First-principles data

3R-MoS2 (R3m), Li on Mo's site by DD-RSH-CAM -> nearest-neighbor Li-S distance (charge state -3) 2.46 angstrom, Li dopant offset from the lattice site at q = -3 0.02 angstrom
Al-site Ni at the [001] symmetric tilt Σ5 (310) boundary in the L1₂ intermetallic Al3Sc, Al substitutional site, 2.5 Å off the boundary plane, 1 solute/1.06 nm² by r²SCAN (remark: not checked against measurements) -> ΔE_seg from a substitutional site in bulk Al3Sc (negative = attractive) -0.66 eV
S penetration into stepped Ir(211), 1.4 sulfur atoms nm⁻², surface to subsurface (depth ≤ 2.15 Å), most stable site in each region by rev-vdW-DF2 + harmonic transition-state theory (remark: not checked against measurements; the saddle leads to a state with a displaced host atom) -> base-10 logarithm of the rate constant in s⁻¹ at 200 °C -31.7, base-10 logarithm of the rate constant in s⁻¹ at 300 °C -23.9, base-10 logarithm of the rate constant in s⁻¹ at 400 °C -18.5
fluorinated monoclinic HfO2(-111), with 18.3 F per nm², one impact of a neutral 25 eV He atom, incident along the normal, aimed at a point 0.1 Å from the highest Hf atom, on a line that passes 0.54 Å from F 1.8 Å above the top and 0.10 Å from Hf at the top, slab at 0 K by r2SCAN molecular dynamics (remark: one trajectory, not a mean) -> maximum E_recoil over all F atoms of the slab 6.14 eV
tetragonal BaTiO3 (P4mm), Mn_i by r²SCAN (remark: the perfect host is probably unstable at 0 K; a lower state may be missing) -> N_unpaired (q = +3) 4, N_unpaired (q = +2) 3, on-site magnetic moment of Mn in the +3 charge state, integrated over the PAW sphere 3.46 Bohr magnetons, on-site magnetic moment of Mn in the +2 charge state, integrated over the PAW sphere 2.75 Bohr magnetons
amorphous In-Ga-O with In:Ga = 1:5, O atom (bonded to 3 Ga at 1.88 to 1.96 Å), defect-free quenched configuration #6 by r2SCAN with semicore states (remark: such values missed their lab check; a learned potential made the glass) -> oxygen-17 quadrupolar coupling C_Q 5.71 MHz
ZrN (Fm-3m), interstitial B, most stable site, B takes a site of N and pushes that atom out, B next to 1 N, host N displaced off the lattice sites, B taken from B2H6 with release of H2 by PBEsol on rescaled r2SCAN geometries (remark: not checked against measurements) -> heat of solution without zero-point correction 3.91 eV, solution energy including r2SCAN zero-point energy 3.61 eV
a-In–Ga–Zn–O with cation ratio In:Ga:Zn = 4:1:1, In atom (bonded to 5 O at 2.06 to 2.31 Å) (the lower in coupling of 2 such), defect-free quenched configuration #5 by r2SCAN with semicore states (remark: such values missed their lab check, which had only other elements; a learned potential made the glass) -> ¹¹⁵In nuclear quadrupole coupling constant (C_Q) -240 MHz